First-principles data

| Formula | Case | Theory | Remark | mid-film out-of-plane polarization as a fraction of the bulk value [%] |
|---|---|---|---|---|
| w-Al0.67Sc0.33N(0001) capacitor with RuO2-terminated SrRuO3(001) electrodes under short-circuit boundary conditions | 8 cation planes thick, ordered alloy with zigzag chains of the rarer cation, cubic perovskite SrRuO3 strained to fit the film, single domain | r2SCAN+rVV10 | not checked against measurements; the electrode is strained by up to 6.2%; an electrode reconstructed; an interface reacted; a band edge is near the Fermi level in r2SCAN+rVV10, so carriers may spill into the film | 89 |
| short-circuited TiN(111)/AlN(0001)/TiN(111) capacitor with a wurtzite film and Ti-terminated electrodes | thickness 8 cation planes, B1-TiN strained in plane to the ferroelectric, atomically sharp interfaces, monodomain | r2SCAN+rVV10 | not checked against measurements | 101 |
| polar tetragonal (P4mm) PbTiO3(001) slab between the (001) faces of two short-circuited silver electrodes | 17 cation planes thick, ending in PbO, fcc Ag strained to fit the film, abrupt single-domain model | r2SCAN+rVV10 | not checked against measurements; the electrode is strained by up to 5.0%; a band edge is near the Fermi level in r2SCAN+rVV10, so carriers may spill into the film | 69 |
| MFM capacitor at V = 0 (film: Pca21 ZrO2 (001), both electrodes: Ir (111)) | 8 cation layers thick, fcc Ir strained to match the film, abrupt interfaces, single domain, polarization referenced to cubic fluorite | r2SCAN+rVV10 | not checked against measurements; the electrode is strained by up to 6.2% | 98 |
| tetragonal (P4mm) PbZr0.5Ti0.5O3(001) sandwiched between NiO2-terminated LaNiO3(001) electrodes under short-circuit conditions | 17 cation planes thick, ending in PbO, ordered alloy, cubic perovskite LaNiO3 strained to fit the film, abrupt single-domain model | r2SCAN+rVV10 | not checked against measurements; the electrode is strained by up to 5.1%; carriers spilled into the film in r2SCAN+rVV10, so barriers and fields reflect a pinned band edge, not the interface | 88 |
| short-circuited NbN(111)/Zn0.67Mg0.33O(0001)/NbN(111) capacitor with a wurtzite film and N-terminated electrodes | 8-cation-layer film, minority cations ordered in zigzag chains, NaCl-type NbN electrodes strained to the film's lattice, monodomain, sharp interfaces | r2SCAN+rVV10 | not checked against measurements; an electrode reconstructed; a band edge is near the Fermi level in r2SCAN+rVV10, so carriers may spill into the film | 100 |
| polar tetragonal (P4mm) KNbO3(001) slab between the (001) faces of two short-circuited aluminum electrodes | 16 cation planes thick, ending in NbO2 below and KO above, fcc Al strained to fit the film, abrupt single-domain model, polarized toward the top interface | r2SCAN+rVV10 | not checked against measurements; an electrode reconstructed; carriers spilled into the film in r2SCAN+rVV10, so barriers and fields reflect a pinned band edge, not the interface | 79 |
| polar tetragonal (P4mm) PbTiO3(001) slab between the (001) faces of two short-circuited platinum electrodes | 17 cation planes thick, ending in TiO2, fcc Pt strained to fit the film, abrupt single-domain model, with Hf in place of all the outermost cations at its top interface, polarized toward the top interface | r2SCAN+rVV10 | not checked against measurements | 109 |
| short-circuited CoSi2(001)/Hf0.5Zr0.5O2(001)/CoSi2(001) capacitor with a ferroelectric Pca2_1 film and Si-terminated electrodes | 8 cation planes thick, ordered alloy, fluorite-type CoSi2 strained to fit the film, abrupt single-domain model, polarization counted from cubic fluorite, with 1 O removed for each outermost cation at its top interface, polarized toward the top interface | r2SCAN+rVV10 | not checked against measurements; the electrode is strained by up to 5.1% | 82 |
| polar Pca2_1 HfO2(001) slab between the N faces of two TaN(111) electrodes shorted together | 8-cation-layer film, NaCl-type TaN coherently strained to it, single domain, atomically abrupt interfaces, cubic fluorite as the polarization reference | r2SCAN+rVV10 | not checked against measurements; an electrode reconstructed | 133 |
| a shorted capacitor of wurtzite AlN (0001) between Al(111) electrodes | 10 cation planes thick, fcc Al strained to fit the film, abrupt single-domain model | r2SCAN+rVV10 | not checked against measurements; an electrode reconstructed | 100 |
| FE Hf0.5Zr0.5O2(111) (Pca2_1) between (111)-oriented platinum plates with no voltage across them | 6-cation-layer film, cation-ordered, fcc Pt electrodes strained to the film's lattice, monodomain, sharp interfaces, polarization referenced to the cubic fluorite phase | r2SCAN+rVV10 | not checked against measurements; an electrode reconstructed | 100 |
| polar Pca2_1 ZrO2(001) slab between the C faces of two TaC(111) electrodes shorted together | 8-cation-layer film, NaCl-type TaC coherently strained to it, single domain, atomically abrupt interfaces, cubic fluorite as the polarization reference | r2SCAN+rVV10 | not checked against measurements; an electrode reconstructed | 111 |
| polar Pca2_1 Hf0.5Zr0.5O2(001) slab between the Ti faces of two TiN(111) electrodes shorted together | 8 cation planes thick, ordered alloy, rock-salt TiN strained to fit the film, abrupt single-domain model, polarization counted from cubic fluorite, with 1 O removed for each outermost cation at its top interface, polarized away from the top interface | r2SCAN+rVV10 | not checked against measurements; the film became distorted at an interface | 86 |
| a shorted capacitor of polar (Pca21) Hf0.5Zr0.5O2 (111) between W-ended WN(0001) electrodes | 6 cation planes thick, ordered alloy, NiAs-type WN strained to fit the film, abrupt single-domain model, polarization counted from cubic fluorite | r2SCAN+rVV10 | not checked against measurements | 122 |
| short-circuited ZrB2(0001)/GaN(0001)/ZrB2(0001) capacitor with a wurtzite film and Zr-terminated electrodes | single-domain film of 8 cation layers, abrupt interfaces, AlB2-type ZrB2 coherently strained to the film | r2SCAN+rVV10 | not checked against measurements; carriers spilled into the film in r2SCAN+rVV10, so barriers and fields reflect a pinned band edge, not the interface | 103 |
| Pca2_1 Hf0.5Zr0.5O2(001) ferroelectric capacitor with CoAl(110) top and bottom electrodes in short circuit | 8 cation planes in the ordered alloy film, lattice mismatch taken up by straining the CsCl-type CoAl, sharp-interface monodomain model, polarization relative to the cubic fluorite parent | r2SCAN+rVV10 | not checked against measurements; the electrode is strained by up to 6.9% | 119 |
| a shorted capacitor of tetragonal (P4mm) PbTiO3 (001) between MoO2-ended SrMoO3(001) electrodes | 17 cation planes thick, ending in PbO, cubic perovskite SrMoO3 strained to fit the film, abrupt single-domain model | r2SCAN+rVV10 | not checked against measurements; carriers spilled into the film in r2SCAN+rVV10, so barriers and fields reflect a pinned band edge, not the interface | 77 |
| short-circuited CoSi2(111)/Al0.75Sc0.25N(0001)/CoSi2(111) capacitor with a wurtzite film and Si-terminated electrodes | 8 cation planes thick, ordered alloy with zigzag chains of the rarer cation, fluorite-type CoSi2 strained to fit the film, abrupt single-domain model | r2SCAN+rVV10 | not checked against measurements; an electrode reconstructed | 101 |
| short-circuited TiN(111)/Al0.67Sc0.33N(0001)/TiN(111) capacitor with a wurtzite film and Ti-terminated electrodes | 8 cation planes thick, ordered alloy with zigzag chains of the rarer cation, rock-salt TiN strained to fit the film, abrupt single-domain model, with 2/3 N added for each outermost cation at its top interface, polarized toward the top interface | r2SCAN+rVV10 | not checked against measurements; the electrode is strained by up to 5.6% | 105 |
| short-circuited Al(111)/wurtzite Al0.67Sc0.33N(0001)/Al(111) capacitor | 8 cation planes thick, ordered alloy with zigzag chains of the rarer cation, fcc Al strained to fit the film, abrupt single-domain model, with 1/3 N added for each outermost cation at its top interface, polarized away from the top interface | r2SCAN+rVV10 | not checked against measurements; an electrode reconstructed | 102 |
| tetragonal (P4mm) PbZr0.5Ti0.5O3(001) sandwiched between NbO2-terminated SrNbO3(001) electrodes under short-circuit conditions | 17 cation planes thick, ending in PbO, ordered alloy, cubic perovskite SrNbO3 strained to fit the film, abrupt single-domain model | r2SCAN+rVV10 | not checked against measurements; carriers spilled into the film in r2SCAN+rVV10, so barriers and fields reflect a pinned band edge, not the interface | 95 |
| short-circuited NiSi2(001)/AlN(0001)/NiSi2(001) capacitor with a wurtzite film and Si-terminated electrodes | film thickness 8 cation planes, fluorite NiSi2 electrodes strained to the film, sharp interfaces, single domain | r2SCAN+rVV10 | not checked against measurements; an electrode reconstructed | 101 |
| MFM capacitor at V = 0 (film: Pca21 Hf0.5Zr0.5O2 (111), both electrodes: Ru (0001)) | 6 cation planes thick, ordered alloy, at +2% biaxial strain, hcp Ru strained to fit the film, abrupt single-domain model, polarization counted from cubic fluorite | r2SCAN+rVV10 | not checked against measurements | 112 |